## Pt2Mo-type VNi2 in Immm, (010) surface, 5.3 Å film
GGA-PBEsol results
density of states within about 0.2 eV of the Fermi level: 1.493 states/eV per atom
spin polarisation near the Fermi level: 20.38 %
largest spin moment on one atom: 1.124 μB

## C40 NbSi2 in P6422, (0001) surface, 13.2 Å film
RPBE results
density of states within about 0.2 eV of the Fermi level: 0.687 states/eV per atom

## (100)-oriented RbMnTe2 surface in I-4m2, #119, film thickness 8.6 Å
AM05 results
density of states within about 0.2 eV of the Fermi level: 0.399 states/eV per atom
spin polarisation near the Fermi level: 59.16 %
largest spin moment on one atom: 4.207 μB

## Ni2GeSi in Pmc21, (010) surface, 5.6 Å film
GGA-PBEsol results
density of states within about 0.2 eV of the Fermi level: 0.615 states/eV per atom

## CrB, thin (001)-oriented layer, ~7 Å thick, outermost Cr replaced by V
GGA-PBE results
density of states within about 0.2 eV of the Fermi level: 0.800 states/eV per atom

## TiMoTe4 in Pmn21, #31, nanosheet, 1L nanosheet
rev-vdW-DF2 results
density of states within about 0.2 eV of the Fermi level: 0.759 states/eV per atom

## ordered GaAs0.5Sb0.5 in P3m1, #156
r²SCAN results
density of states within about 0.2 eV of the Fermi level: 0.018 states/eV per atom

## (001)-oriented ordered Hf0.5Ti0.5Si2 surface in C2/m, #12, film thickness 6.4 Å
r²SCAN results
density of states within about 0.2 eV of the Fermi level: 0.343 states/eV per atom

## CuTiGe in Cmcm, (100) surface, 3.8 Å film
GGA-PBEsol results
density of states within about 0.2 eV of the Fermi level: 0.715 states/eV per atom

## TiTaRu2 in P4/mmm
r²SCAN results
density of states within about 0.2 eV of the Fermi level: 0.697 states/eV per atom
mean Fermi velocity: 3.342 10⁵ m/s

## (001)-oriented In surface in Cmce, #64, film thickness 10.1 Å
GGA-PBEsol results
remark: doubtful
density of states within about 0.2 eV of the Fermi level: 0.476 states/eV per atom

## (100)-oriented TaW surface in Cmmm, #65, film thickness 11.2 Å
GGA-PBEsol results
density of states within about 0.2 eV of the Fermi level: 1.097 states/eV per atom

## Zr2PtCu, thin (110)-oriented layer, with a thickness of about 9 Å
GGA-PBE results
density of states within about 0.2 eV of the Fermi level: 1.006 states/eV per atom

## (0001)-oriented hcp Ti surface, film thickness 11.5 Å
WC results
density of states within about 0.2 eV of the Fermi level: 1.409 states/eV per atom

## (001)-oriented TiVSi4 surface in P2/c, #13, film thickness 8.7 Å
GGA-PBE results
density of states within about 0.2 eV of the Fermi level: 0.579 states/eV per atom

## Ag in Fm-3m, (110) surface, 17.6 Å film
LDA results
density of states within about 0.2 eV of the Fermi level: 0.282 states/eV per atom

## Fe4Co in C2/m, #12
r²SCAN results
remark: doubtful
density of states within about 0.2 eV of the Fermi level: 1.553 states/eV per atom

## rock-salt ZrN in Fm-3m
GGA-PBEsol results
density of states within about 0.2 eV of the Fermi level: 0.335 states/eV per atom
mean Fermi velocity: 10.17 10⁵ m/s

## RuNiAl2, thin (110)-oriented layer, ~10 Å thick, outermost Al replaced by Cu
GGA-PBE results
density of states within about 0.2 eV of the Fermi level: 0.786 states/eV per atom
largest spin moment on one atom: 0.000 μB

## B19 TiPt
GGA-PBEsol results
density of states within about 0.2 eV of the Fermi level: 0.985 states/eV per atom
mean Fermi velocity: 3.419 10⁵ m/s

## CuNi3, thin (111)-oriented layer, ~8 Å thick, outermost Cu replaced by Co
GGA-PBEsol results
density of states within about 0.2 eV of the Fermi level: 1.351 states/eV per atom
spin polarisation near the Fermi level: -78.03 %
largest spin moment on one atom: 1.843 μB

## (11-20)-oriented HfGa surface in P-6m2, #187, film thickness 6.2 Å
RPBE results
density of states within about 0.2 eV of the Fermi level: 0.640 states/eV per atom

## (10-10)-oriented Pd6GeSi2 surface in P-62m, #189, film thickness 11.3 Å
r²SCAN results
density of states within about 0.2 eV of the Fermi level: 0.253 states/eV per atom

## (100)-oriented IrO2 surface in P42/mnm, #136, film thickness 11.2 Å
GGA-PBE results
density of states within about 0.2 eV of the Fermi level: 0.769 states/eV per atom

## Ni3Te2 in P21/m, (010) surface, 3.8 Å film
GGA-PBE results
density of states within about 0.2 eV of the Fermi level: 0.885 states/eV per atom

## (11-20)-oriented SnCSi6 surface in R3m, #160, film thickness 11.3 Å
GGA-PBEsol results
density of states within about 0.2 eV of the Fermi level: 0.280 states/eV per atom

## (100)-oriented Hf2Ta3 surface in C2/m, #12, film thickness 6.9 Å
rev-vdW-DF2 results
density of states within about 0.2 eV of the Fermi level: 1.377 states/eV per atom

## Pb, (0001) film, about 12 Å thick, with Cd for the outermost Pb
PBEsol+SOC results
density of states within about 0.2 eV of the Fermi level: 0.424 states/eV per atom

## (11-20)-oriented ThAg2 surface in P6/mmm, #191, film thickness 12.0 Å
LDA results
density of states within about 0.2 eV of the Fermi level: 1.019 states/eV per atom

## (11-20)-oriented TiTaCN surface in R3m, #160, film thickness 9.2 Å
GGA-PBEsol results
remark: doubtful
density of states within about 0.2 eV of the Fermi level: 0.308 states/eV per atom

## (001)-oriented RhGe surface in Pnma, #62, film thickness 13.0 Å
rev-vdW-DF2 results
density of states within about 0.2 eV of the Fermi level: 0.480 states/eV per atom

## Ta2Si in I4/mcm, #140
GGA-PBEsol results
density of states within about 0.2 eV of the Fermi level: 0.553 states/eV per atom